Calculated properties

When O5P2 in No. 15 (temperature: 300, grain: 20) is calculated with r2SCAN, the lattice thermal conductivity along the most conductive direction at room temperature (BTE, r2SCAN) is 28.87 W m-1 K-1, the mean κ_lat at room temperature with no phonon–isotope scattering (r2SCAN phonon BTE) is 21.71 W m-1 K-1, the τ_4ph⁻¹/τ_tot⁻¹ for heat-carrying modes (r2SCAN-BTE, T = 300 K) is 8.6 %, the phonon mean free path at which the normalized cumulative κL reaches 0.5 (BTE with r2SCAN, T = 300 K) is 36.8 nm, the κ_lat along the a axis at room temperature from the phonon Boltzmann equation in r2SCAN is 16.89 W m-1 K-1 and the lattice thermal cond. κ_latt ∥ b (T = 300 K, r2SCAN, Boltzmann eq.) is 19.77 W m-1 K-1.
We ran r2SCAN on AgCu2Se4V in No. 111 (temperature: 300) and found that its lattice thermal conductivity along the most conductive direction at room temperature (BTE, r2SCAN) is 3.99 W m-1 K-1, its mean κ_lat at room temperature with no phonon–isotope scattering (r2SCAN phonon BTE) is 3.53 W m-1 K-1, its τ_4ph⁻¹/τ_tot⁻¹ for heat-carrying modes (r2SCAN-BTE, T = 300 K) is 18.6 %, its phonon mean free path at which the normalized cumulative κL reaches 0.5 (BTE with r2SCAN, T = 300 K) is 101.1 nm, its κ_lat along the a axis at room temperature from the phonon Boltzmann equation in r2SCAN is 3.99 W m-1 K-1 and its lattice thermal cond. κ_latt ∥ b (T = 300 K, r2SCAN, Boltzmann eq.) is 3.99 W m-1 K-1.
When IrLaOs3Sb12 in No. 148 (temperature: 300) is calculated with r2SCAN, the lattice thermal conductivity along the most conductive direction at room temperature (BTE, r2SCAN) is 2.01 W m-1 K-1, the mean κ_lat at room temperature with no phonon–isotope scattering (r2SCAN phonon BTE) is 2.01 W m-1 K-1, the four-phonon contribution to the total scattering rate of heat-carrying phonons at room temperature (r2SCAN) is 20 %, the phonon mean free path at which the normalized cumulative κL reaches 0.5 (BTE with r2SCAN, T = 300 K) is 9.6 nm, the κ_lat along the a axis at room temperature from the phonon Boltzmann equation in r2SCAN is 2.01 W m-1 K-1 and the lattice thermal cond. κ_latt ∥ b (T = 300 K, r2SCAN, Boltzmann eq.) is 2.01 W m-1 K-1.
When hexagonal BN is calculated with r2SCAN+rVV10, the lattice thermal conductivity along the most conductive direction at room temperature (BTE, r2SCAN) is 294.63 W m-1 K-1.
We ran r2SCAN on Pt4AsS7 in P2/m (temperature: 300) and found that its lattice thermal conductivity along the most conductive direction at room temperature (BTE, r2SCAN) is 78.20 W m-1 K-1, its mean κ_lat at room temperature with no phonon–isotope scattering (r2SCAN phonon BTE) is 39.92 W m-1 K-1, its τ_4ph⁻¹/τ_tot⁻¹ for heat-carrying modes (r2SCAN-BTE, T = 300 K) is 5.1 %, its phonon mean free path at which the normalized cumulative κL reaches 0.5 (BTE with r2SCAN, T = 300 K) is 169.8 nm, its κ_lat along the a axis at room temperature from the phonon Boltzmann equation in r2SCAN is 31.14 W m-1 K-1 and its lattice thermal cond. κ_latt ∥ b (T = 300 K, r2SCAN, Boltzmann eq.) is 78.20 W m-1 K-1.
We ran r2SCAN+rVV10 on BaMg2Bi2 in Pnma (temperature: 300) and found that its lattice thermal conductivity along the most conductive direction at room temperature (BTE, r2SCAN) is 1.74 W m-1 K-1, its mean κ_lat at room temperature with no phonon–isotope scattering (r2SCAN phonon BTE) is 1.21 W m-1 K-1, its τ_4ph⁻¹/τ_tot⁻¹ for heat-carrying modes (r2SCAN-BTE, T = 300 K) is 18.0 %, its phonon mean free path at which the normalized cumulative κL reaches 0.5 (BTE with r2SCAN, T = 300 K) is 13.8 nm, its κ_lat along the a axis at room temperature from the phonon Boltzmann equation in r2SCAN is 0.83 W m-1 K-1 and its lattice thermal cond. κ_latt ∥ b (T = 300 K, r2SCAN, Boltzmann eq.) is 1.74 W m-1 K-1.
We ran r2SCAN+rVV10 on LaPtRh3SbTe3Y3 in No. 160 (temperature: 300) and found that its lattice thermal conductivity along the most conductive direction at room temperature (BTE, r2SCAN) is 1.89 W m-1 K-1, its mean κ_lat at room temperature with no phonon–isotope scattering (r2SCAN phonon BTE) is 1.84 W m-1 K-1, its τ_4ph⁻¹/τ_tot⁻¹ for heat-carrying modes (r2SCAN-BTE, T = 300 K) is 9.2 %, its phonon mean free path at which the normalized cumulative κL reaches 0.5 (BTE with r2SCAN, T = 300 K) is 22.0 nm, its κ_lat along the a axis at room temperature from the phonon Boltzmann equation in r2SCAN is 1.80 W m-1 K-1 and its lattice thermal cond. κ_latt ∥ b (T = 300 K, r2SCAN, Boltzmann eq.) is 1.80 W m-1 K-1.
When LaO6Y3 in No. 206 (temperature: 300) is calculated with r2SCAN, the lattice thermal conductivity along the most conductive direction at room temperature (BTE, r2SCAN) is 6.96 W m-1 K-1, the mean κ_lat at room temperature with no phonon–isotope scattering (r2SCAN phonon BTE) is 6.98 W m-1 K-1, the τ_4ph⁻¹/τ_tot⁻¹ for heat-carrying modes (r2SCAN-BTE, T = 300 K) is 2.0 %, the phonon mean free path at which the normalized cumulative κL reaches 0.5 (BTE with r2SCAN, T = 300 K) is 86.6 nm, the κ_lat along the a axis at room temperature from the phonon Boltzmann equation in r2SCAN is 6.96 W m-1 K-1 and the lattice thermal cond. κ_latt ∥ b (T = 300 K, r2SCAN, Boltzmann eq.) is 6.96 W m-1 K-1.
When Mg2O8Pt3 in No. 166 is calculated with r2SCAN, the lattice thermal conductivity along the most conductive direction at room temperature (BTE, r2SCAN) is 25.97 W m-1 K-1.
When ordered BeSe0.25S0.75 in No. 215 (temperature: 300) is calculated with r2SCAN+rVV10, the lattice thermal conductivity along the most conductive direction at room temperature (BTE, r2SCAN) is 73.95 W m-1 K-1, the mean κ_lat at room temperature with no phonon–isotope scattering (r2SCAN phonon BTE) is 89.01 W m-1 K-1, the τ_4ph⁻¹/τ_tot⁻¹ for heat-carrying modes (r2SCAN-BTE, T = 300 K) is 3.9 %, the phonon mean free path at which the normalized cumulative κL reaches 0.5 (BTE with r2SCAN, T = 300 K) is 248.5 nm, the κ_lat along the a axis at room temperature from the phonon Boltzmann equation in r2SCAN is 73.95 W m-1 K-1 and the lattice thermal cond. κ_latt ∥ b (T = 300 K, r2SCAN, Boltzmann eq.) is 73.95 W m-1 K-1.
We ran r2SCAN on Ba3O15Rb2Ta2W2 in No. 164 (temperature: 300) and found that its lattice thermal conductivity along the most conductive direction at room temperature (BTE, r2SCAN) is 3.02 W m-1 K-1, its mean κ_lat at room temperature with no phonon–isotope scattering (r2SCAN phonon BTE) is 2.32 W m-1 K-1, its τ_4ph⁻¹/τ_tot⁻¹ for heat-carrying modes (r2SCAN-BTE, T = 300 K) is 8.9 %, its phonon mean free path at which the normalized cumulative κL reaches 0.5 (BTE with r2SCAN, T = 300 K) is 10.3 nm, its κ_lat along the a axis at room temperature from the phonon Boltzmann equation in r2SCAN is 3.02 W m-1 K-1 and its lattice thermal cond. κ_latt ∥ b (T = 300 K, r2SCAN, Boltzmann eq.) is 3.02 W m-1 K-1.
We ran r2SCAN on GaAlO3 in R32 and found that its lattice thermal conductivity along the most conductive direction at room temperature (BTE, r2SCAN) is 15.73 W m-1 K-1.
We ran r2SCAN on B2HfMgO6 in No. 148 (temperature: 300) and found that its lattice thermal conductivity along the most conductive direction at room temperature (BTE, r2SCAN) is 9.93 W m-1 K-1, its mean κ_lat at room temperature with no phonon–isotope scattering (r2SCAN phonon BTE) is 9.40 W m-1 K-1, its τ_4ph⁻¹/τ_tot⁻¹ for heat-carrying modes (r2SCAN-BTE, T = 300 K) is 4.0 %, its phonon mean free path at which the normalized cumulative κL reaches 0.5 (BTE with r2SCAN, T = 300 K) is 40.0 nm, its κ_lat along the a axis at room temperature from the phonon Boltzmann equation in r2SCAN is 9.93 W m-1 K-1 and its lattice thermal cond. κ_latt ∥ b (T = 300 K, r2SCAN, Boltzmann eq.) is 9.93 W m-1 K-1.
We ran r2SCAN on alpha-Al2O3 in No. 167 (temperature: 300) and found that its lattice thermal conductivity along the most conductive direction at room temperature (BTE, r2SCAN) is 38.80 W m-1 K-1, its mean κ_lat at room temperature with no phonon–isotope scattering (r2SCAN phonon BTE) is 36.56 W m-1 K-1, its τ_4ph⁻¹/τ_tot⁻¹ for heat-carrying modes (r2SCAN-BTE, T = 300 K) is 3.1 %, its phonon mean free path at which the normalized cumulative κL reaches 0.5 (BTE with r2SCAN, T = 300 K) is 51.6 nm, its κ_lat along the a axis at room temperature from the phonon Boltzmann equation in r2SCAN is 35.35 W m-1 K-1 and its lattice thermal cond. κ_latt ∥ b (T = 300 K, r2SCAN, Boltzmann eq.) is 35.35 W m-1 K-1. When Al2O3 (R-3c) is measured, the thermal conductivity is 30.3 W/(m K) (sapphire, single crystal, in the basal plane, 298 K).
We ran r2SCAN on Ag2Al3Be4NaO10 in No. 166 (temperature: 300) and found that its lattice thermal conductivity along the most conductive direction at room temperature (BTE, r2SCAN) is 52.47 W m-1 K-1, its mean κ_lat at room temperature with no phonon–isotope scattering (r2SCAN phonon BTE) is 40.17 W m-1 K-1, its τ_4ph⁻¹/τ_tot⁻¹ for heat-carrying modes (r2SCAN-BTE, T = 300 K) is 7.5 %, its phonon mean free path at which the normalized cumulative κL reaches 0.5 (BTE with r2SCAN, T = 300 K) is 27.5 nm, its κ_lat along the a axis at room temperature from the phonon Boltzmann equation in r2SCAN is 52.47 W m-1 K-1 and its lattice thermal cond. κ_latt ∥ b (T = 300 K, r2SCAN, Boltzmann eq.) is 52.47 W m-1 K-1.
We ran r2SCAN on GeHfO4 in No. 88 (temperature: 300) and found that its lattice thermal conductivity along the most conductive direction at room temperature (BTE, r2SCAN) is 13.77 W m-1 K-1, its mean κ_lat at room temperature with no phonon–isotope scattering (r2SCAN phonon BTE) is 12.51 W m-1 K-1, its τ_4ph⁻¹/τ_tot⁻¹ for heat-carrying modes (r2SCAN-BTE, T = 300 K) is 2.0 %, its phonon mean free path at which the normalized cumulative κL reaches 0.5 (BTE with r2SCAN, T = 300 K) is 57.3 nm, its κ_lat along the a axis at room temperature from the phonon Boltzmann equation in r2SCAN is 13.77 W m-1 K-1 and its lattice thermal cond. κ_latt ∥ b (T = 300 K, r2SCAN, Boltzmann eq.) is 13.77 W m-1 K-1.
When ZnTe in F-43m (temperature: 300, grain: 50) is calculated with r2SCAN+rVV10, the lattice thermal conductivity along the most conductive direction at room temperature (BTE, r2SCAN) is 20.49 W m-1 K-1, the mean κ_lat at room temperature with no phonon–isotope scattering (r2SCAN phonon BTE) is 21.42 W m-1 K-1, the τ_4ph⁻¹/τ_tot⁻¹ for heat-carrying modes (r2SCAN-BTE, T = 300 K) is 26.7 %, the phonon mean free path at which the normalized cumulative κL reaches 0.5 (BTE with r2SCAN, T = 300 K) is 443.1 nm, the κ_lat along the a axis at room temperature from the phonon Boltzmann equation in r2SCAN is 20.49 W m-1 K-1 and the lattice thermal cond. κ_latt ∥ b (T = 300 K, r2SCAN, Boltzmann eq.) is 20.49 W m-1 K-1. As measured, ZnTe (F-43m) has a thermal conductivity of 0.18 W/(cm K) (cubic, 300 K).
We ran r2SCAN+rVV10 on Er2HfS5 in No. 12 and found that its lattice thermal conductivity along the most conductive direction at room temperature (BTE, r2SCAN) is 4.60 W m-1 K-1.
We ran r2SCAN+rVV10 on As3In5S3 in No. 25 and found that its lattice thermal conductivity along the most conductive direction at room temperature (BTE, r2SCAN) is 6.33 W m-1 K-1.
When 3R-MoS2 (temperature: 300) is calculated with r2SCAN+rVV10, the lattice thermal conductivity along the most conductive direction at room temperature (BTE, r2SCAN) is 100.63 W m-1 K-1, the mean κ_lat at room temperature with no phonon–isotope scattering (r2SCAN phonon BTE) is 80.54 W m-1 K-1, the τ_4ph⁻¹/τ_tot⁻¹ for heat-carrying modes (r2SCAN-BTE, T = 300 K) is 1.6 %, the phonon mean free path at which the normalized cumulative κL reaches 0.5 (BTE with r2SCAN, T = 300 K) is 151.5 nm, the κ_lat along the a axis at room temperature from the phonon Boltzmann equation in r2SCAN is 100.63 W m-1 K-1 and the lattice thermal cond. κ_latt ∥ b (T = 300 K, r2SCAN, Boltzmann eq.) is 100.63 W m-1 K-1. In experiments on MoS2 (P63/mmc), the thermal conductivity is 50 W/(m K) (in the basal plane, bulk).
When stannite Cu2SiTe4Zn (temperature: 300) is calculated with r2SCAN, the lattice thermal conductivity along the most conductive direction at room temperature (BTE, r2SCAN) is 9.01 W m-1 K-1, the mean κ_lat at room temperature with no phonon–isotope scattering (r2SCAN phonon BTE) is 8.63 W m-1 K-1, the τ_4ph⁻¹/τ_tot⁻¹ for heat-carrying modes (r2SCAN-BTE, T = 300 K) is 15.4 %, the phonon mean free path at which the normalized cumulative κL reaches 0.5 (BTE with r2SCAN, T = 300 K) is 139.3 nm, the κ_lat along the a axis at room temperature from the phonon Boltzmann equation in r2SCAN is 9.01 W m-1 K-1 and the lattice thermal cond. κ_latt ∥ b (T = 300 K, r2SCAN, Boltzmann eq.) is 9.01 W m-1 K-1.
When HfMgO6Te in No. 149 (temperature: 300) is calculated with r2SCAN, the lattice thermal conductivity along the most conductive direction at room temperature (BTE, r2SCAN) is 19.34 W m-1 K-1, the mean κ_lat at room temperature with no phonon–isotope scattering (r2SCAN phonon BTE) is 16.68 W m-1 K-1, the τ_4ph⁻¹/τ_tot⁻¹ for heat-carrying modes (r2SCAN-BTE, T = 300 K) is 2.5 %, the phonon mean free path at which the normalized cumulative κL reaches 0.5 (BTE with r2SCAN, T = 300 K) is 87.9 nm, the κ_lat along the a axis at room temperature from the phonon Boltzmann equation in r2SCAN is 14.96 W m-1 K-1 and the lattice thermal cond. κ_latt ∥ b (T = 300 K, r2SCAN, Boltzmann eq.) is 14.96 W m-1 K-1.
We ran r2SCAN on C9MgSi9 in No. 156 (temperature: 300) and found that its lattice thermal conductivity along the most conductive direction at room temperature (BTE, r2SCAN) is 130.78 W m-1 K-1, its mean κ_lat at room temperature with no phonon–isotope scattering (r2SCAN phonon BTE) is 119.99 W m-1 K-1, its τ_4ph⁻¹/τ_tot⁻¹ for heat-carrying modes (r2SCAN-BTE, T = 300 K) is 4.2 %, its phonon mean free path at which the normalized cumulative κL reaches 0.5 (BTE with r2SCAN, T = 300 K) is 87.5 nm, its κ_lat along the a axis at room temperature from the phonon Boltzmann equation in r2SCAN is 130.78 W m-1 K-1 and its lattice thermal cond. κ_latt ∥ b (T = 300 K, r2SCAN, Boltzmann eq.) is 130.78 W m-1 K-1.
When Ge3MgTe4 in No. 160 (temperature: 300) is calculated with r2SCAN+rVV10, the lattice thermal conductivity along the most conductive direction at room temperature (BTE, r2SCAN) is 2.75 W m-1 K-1, the mean κ_lat at room temperature with no phonon–isotope scattering (r2SCAN phonon BTE) is 2.64 W m-1 K-1, the τ_4ph⁻¹/τ_tot⁻¹ for heat-carrying modes (r2SCAN-BTE, T = 300 K) is 14.8 %, the phonon mean free path at which the normalized cumulative κL reaches 0.5 (BTE with r2SCAN, T = 300 K) is 9.1 nm, the κ_lat along the a axis at room temperature from the phonon Boltzmann equation in r2SCAN is 2.75 W m-1 K-1 and the lattice thermal cond. κ_latt ∥ b (T = 300 K, r2SCAN, Boltzmann eq.) is 2.75 W m-1 K-1.
When Mn9Nd7O28 in No. 6 (temperature: 300) is calculated with r2SCAN (remark: without scattering by spins), the lattice thermal conductivity along the most conductive direction at room temperature (BTE, r2SCAN) is 4.44 W m-1 K-1, the mean κ_lat at room temperature with no phonon–isotope scattering (r2SCAN phonon BTE) is 3.96 W m-1 K-1, the κ_lat along the a axis at room temperature from the phonon Boltzmann equation in r2SCAN is 4.18 W m-1 K-1, the lattice thermal cond. κ_latt ∥ b (T = 300 K, r2SCAN, Boltzmann eq.) is 3.53 W m-1 K-1 and the c-axis κ_lat at room temperature from first-principles Boltzmann transport (r²SCAN) is 4.05 W m-1 K-1.
We ran r2SCAN on BeScAlTiO6 in Pna21 and found that its lattice thermal conductivity along the most conductive direction at room temperature (BTE, r2SCAN) is 3.24 W m-1 K-1.
We ran r2SCAN on LaMnAsO6 in P312 (temperature: 300) (remark: without scattering by spins) and found that its lattice thermal conductivity along the most conductive direction at room temperature (BTE, r2SCAN) is 10.87 W m-1 K-1, its mean κ_lat at room temperature with no phonon–isotope scattering (r2SCAN phonon BTE) is 9.80 W m-1 K-1, its κ_lat along the a axis at room temperature from the phonon Boltzmann equation in r2SCAN is 10.87 W m-1 K-1, its lattice thermal cond. κ_latt ∥ b (T = 300 K, r2SCAN, Boltzmann eq.) is 10.87 W m-1 K-1 and its c-axis κ_lat at room temperature from first-principles Boltzmann transport (r²SCAN) is 7.64 W m-1 K-1.
We ran r2SCAN+rVV10 on HgIn4P4S in No. 160 and found that its lattice thermal conductivity along the most conductive direction at room temperature (BTE, r2SCAN) is 6.45 W m-1 K-1.
We ran r2SCAN+rVV10 on CuRbSe4 in No. 19 (temperature: 300) and found that its lattice thermal conductivity along the most conductive direction at room temperature (BTE, r2SCAN) is 1.27 W m-1 K-1, its mean κ_lat at room temperature with no phonon–isotope scattering (r2SCAN phonon BTE) is 0.73 W m-1 K-1, its τ_4ph⁻¹/τ_tot⁻¹ for heat-carrying modes (r2SCAN-BTE, T = 300 K) is 8.6 %, its phonon mean free path at which the normalized cumulative κL reaches 0.5 (BTE with r2SCAN, T = 300 K) is 11.7 nm, its κ_lat along the a axis at room temperature from the phonon Boltzmann equation in r2SCAN is 1.27 W m-1 K-1 and its lattice thermal cond. κ_latt ∥ b (T = 300 K, r2SCAN, Boltzmann eq.) is 0.46 W m-1 K-1.
When Cd4SiAs4 in P-421c (temperature: 300) is calculated with r2SCAN+rVV10, the lattice thermal conductivity along the most conductive direction at room temperature (BTE, r2SCAN) is 0.60 W m-1 K-1, the mean κ_lat at room temperature with no phonon–isotope scattering (r2SCAN phonon BTE) is 0.57 W m-1 K-1, the τ_4ph⁻¹/τ_tot⁻¹ for heat-carrying modes (r2SCAN-BTE, T = 300 K) is 14.0 %, the phonon mean free path at which the normalized cumulative κL reaches 0.5 (BTE with r2SCAN, T = 300 K) is 4.3 nm, the κ_lat along the a axis at room temperature from the phonon Boltzmann equation in r2SCAN is 0.60 W m-1 K-1 and the lattice thermal cond. κ_latt ∥ b (T = 300 K, r2SCAN, Boltzmann eq.) is 0.60 W m-1 K-1.
When ZnBiSb in P41212 (temperature: 300) is calculated with r2SCAN, the lattice thermal conductivity along the most conductive direction at room temperature (BTE, r2SCAN) is 4.05 W m-1 K-1, the mean κ_lat at room temperature with no phonon–isotope scattering (r2SCAN phonon BTE) is 3.76 W m-1 K-1, the τ_4ph⁻¹/τ_tot⁻¹ for heat-carrying modes (r2SCAN-BTE, T = 300 K) is 10.7 %, the phonon mean free path at which the normalized cumulative κL reaches 0.5 (BTE with r2SCAN, T = 300 K) is 221.3 nm, the κ_lat along the a axis at room temperature from the phonon Boltzmann equation in r2SCAN is 4.05 W m-1 K-1 and the lattice thermal cond. κ_latt ∥ b (T = 300 K, r2SCAN, Boltzmann eq.) is 4.05 W m-1 K-1.
When As2Pd3Se4 in No. 15 (temperature: 300) is calculated with r2SCAN+rVV10, the lattice thermal conductivity along the most conductive direction at room temperature (BTE, r2SCAN) is 13.86 W m-1 K-1, the mean κ_lat at room temperature with no phonon–isotope scattering (r2SCAN phonon BTE) is 9.01 W m-1 K-1, the τ_4ph⁻¹/τ_tot⁻¹ for heat-carrying modes (r2SCAN-BTE, T = 300 K) is 10.1 %, the phonon mean free path at which the normalized cumulative κL reaches 0.5 (BTE with r2SCAN, T = 300 K) is 50.6 nm, the κ_lat along the a axis at room temperature from the phonon Boltzmann equation in r2SCAN is 2.62 W m-1 K-1 and the lattice thermal cond. κ_latt ∥ b (T = 300 K, r2SCAN, Boltzmann eq.) is 11.08 W m-1 K-1.